Simulation summary

Task: estimate the r2SCAN+D3(BJ) result for InGaTe2 (space group P4/mmm).
Answer: E_f -0.30 eV atom⁻¹

Q: What does DFT-PBEsol give for MnFeCoPt (space group Pmm2, #25)?
A: The E_f is -0.09 eV atom⁻¹.